Calculated properties

With DFT-r2SCAN, we obtain for MnRhPtIn [F-43m, #216] a lowest optical phonon at the zone centre (negative if imaginary) of 134.6 cm⁻¹.
With DFT-PBEsol, we obtain for TiNbGeC [P-3m1, #164] a lowest optical phonon at the zone centre (negative if imaginary) of 100.4 cm⁻¹, a resistivity from phonons at 300 K (in the basal plane) of 14.10 μΩ cm, a resistivity from phonons at 300 K (along c) of 38.64 μΩ cm, an electron-phonon coupling constant λ of 0.333 and an electrons' mean free path at 300 K of 7.721 nm.
Calculations on MgHfIrIn [F-43m, #216] with PBEsol+D3(BJ)-ATM yield a lowest optical phonon at the zone centre (negative if imaginary) of 135.1 cm⁻¹ and a birefringence (extraordinary less ordinary index) of 0.000.
With DFT-r2SCAN, we obtain for Cu2Au2Ag [C2/c] a lowest optical phonon at the zone centre (negative if imaginary) of 35.08 cm⁻¹.
Calculations on Cu$_{3}$Sn [P6$_{3}$/mmc, #194] ((0001) plane strained biaxially by -2%) with DFT-PBEsol yield a lowest optical phonon at the zone centre (negative if imaginary) of 92.68 cm⁻¹.
Calculations on NbMoN [P31m] with DFT-PBEsol yield a lowest optical phonon at the zone centre (negative if imaginary) of 133.1 cm⁻¹, a resistivity from phonons at 300 K (in the basal plane) of 75.06 μΩ cm, a resistivity from phonons at 300 K (along c) of 49.59 μΩ cm, an electron-phonon coupling constant λ of 0.766 and an electrons' mean free path at 300 K of 2.221 nm.
With SevenNet-l3i5 (machine-learned potential), we obtain for PbSc$_{2}$RuO$_{6}$ [R3, #146] (+2% equibiaxial strain in (0001), other strain components zero) a lowest optical phonon at the zone centre (negative if imaginary) of 76.07 cm⁻¹.
Calculations on In2Al2NP3 [Amm2] (-4.5% biaxial strain in the (001) plane) with MACE-MPA-0+D3(BJ) (machine-learned potential) yield a lowest optical phonon at the zone centre (negative if imaginary) of 43.79 cm⁻¹.
With DFT-HSE06, we obtain for rock-salt InN [Fm-3m, #225] (uniaxially strained by +3% along [110], zero transverse strain) a lowest optical phonon at the zone centre (negative if imaginary) of 222.0 cm⁻¹.
With SevenNet-l3i5 (machine-learned potential), we obtain for La$_{2}$Y$_{2}$Ge$_{2}$O [I4/mmm, #139] a lowest optical phonon at the zone centre (negative if imaginary) of 60.25 cm⁻¹.
Calculations on InAl$_{3}$BP$_{5}$ [R3m, #160] with PET-OMat-S (machine-learned potential) yield a lowest optical phonon at the zone centre (negative if imaginary) of 49.40 cm⁻¹.
Calculations on zircon-type LuVO$_{4}$ with DFT-PBEsol yield a lowest optical phonon at the zone centre (negative if imaginary) of 93.14 cm⁻¹, a mean electronic relative permittivity of 4.494, a long-wavelength refractive index (mean over directions) of 2.120 and a birefringence (extraordinary less ordinary index) of 0.195.
Calculations on CaIn$_{2}$O$_{4}$ [Cmcm, #63] with DFT-r2SCAN yield a lowest optical phonon at the zone centre (negative if imaginary) of 54.38 cm⁻¹.
With DFT-PBEsol, we obtain for CaHfF$_{6}$ [C2/m, #12] a lowest optical phonon at the zone centre (negative if imaginary) of 28.65 cm⁻¹, a mean electronic relative permittivity of 1.961 and a long-wavelength refractive index (mean over directions) of 1.401.
With DFT-PBEsol, we obtain for Al$_{2}$PAs [P-4m2, #115] a lowest optical phonon at the zone centre (negative if imaginary) of 113.9 cm⁻¹, a mean electronic relative permittivity of 8.943 and a long-wavelength refractive index (mean over directions) of 2.990.
With SevenNet-l3i5+D3(BJ) (machine-learned potential), we obtain for BiGaSb$_{2}$S$_{6}$ [R3m, #160] (at the lattice parameters of BiInSb$_{2}$S$_{6}$) a lowest optical phonon at the zone centre (negative if imaginary) of -68.22 cm⁻¹.